First-principles data

Ca2MgCdF8 (space group Pmm2) by PET-MAD-S 1.6+D3(BJ) (machine-learned potential) → highest Γ-point phonon frequency of the simulation cell 435.3 cm-1
fcc Cd, (001) surface, 13.5-Å-thick slab by revPBE+D3(BJ) → work function φ 4.00 eV; vs expt.: Cd (hcp, P63/mmc): work function 4.2 eV
Ti₂LaKO₆ (space group P4/mmm) by HSE06 → calculated max. energy gap near E_F 3.336 eV, calculated HOMO-LUMO gap 3.336 eV
Mg2CdZnS3O (space group Pm) by LDA → CBM effective mass 0.21 m0
SnGeSSe3 (space group Pm), neutral Sn-on-Ge antisite (next to 1 S and 5 Se), 24-atom cell by PBE+D3(BJ) → calculated HOMO-LUMO gap 0.063 eV
Ti3W3Ir2 (space group Pmm2) by MACE-MPA-0 (machine-learned potential) → E_f -0.43 eV atom⁻¹
AlGa₅N₃P₃ (space group P3m1), neutral vacancy on the Ga sublattice (VGa) (site 5 of 5), 48-site supercell, all Δμ = 0 relative to the elemental phases by PBEsol (remark: doubtful) → defect formation enthalpy ΔH_f 4.18 eV
CoMnCaP₂ (space group I-4m2), (100) surface, 7.6-Å-thick slab by PBEsol (remark: doubtful) → nearest-neighbor distance averaged over all atoms 2.293 Å, slab thickness d between the centres of the outermost atoms 6.031 Å, minimum atomic pair distance r_min 2.091 Å
ZrWS₃Se (space group P3m1), neutral Zr on the W site (ZrW), 24 atoms per supercell by GFN1-xTB (tight binding) (remark: doubtful: it relaxed to a cell whose proportions differ from the given one's by over 8%) → density of electronic states g(E) within roughly 0.4 eV on either side of the Fermi level 0.554 states/eV per atom
Mo₅Nb (space group P2/m) by PBEsol → density of electronic states g(E) within roughly 0.2 eV on either side of the Fermi level 0.523 states/eV per atom
GaAlPAs (space group P3m1) by HSE06@PBE → calculated electronic band gap 1.84 eV
LiBC (space group P63/mmc), (11-20) surface, 8.2 Å film by LDA (remark: doubtful: it includes the strain energy of another functional's geometry) → surface energy 3.12 J m-2